When AlIn4N3Sb2 [Cm, no. 8] is calculated with HSE06 hybrid DFT, the calculated band gap Eg is 0.0 eV. When InScMgCa [F-43m, no. 216] is calculated with r2SCAN meta-GGA, the formation enthalpy is -0.3 eV per atom. We ran r²SCAN+D3(BJ)-ATM on HfZnO3 [R3c, no. 161] and found that its formation enthalpy is -2.9 eV per atom. When Cd2SO [P-4m2, no. 115] is calculated with HSE06 hybrid DFT, the calculated band gap Eg is 1.0 eV. When CuMgCa [I4mm, no. 107] is calculated with HSE12s, the calculated band gap Eg is 0.0 eV. We ran MS2 on Hf2TiS6 [P-3m1] and found that its calculated minimum direct band gap is 0.767 eV. We ran r2SCAN meta-GGA on RhAuMg2 [P4/mmm, no. 123] and found that its ρ(300 K) is 6 micro-ohm cm. When Rh4ScMg [F-43m, no. 216] is calculated with GGA-PBEsol, the calculated band gap Eg is 0.0 eV.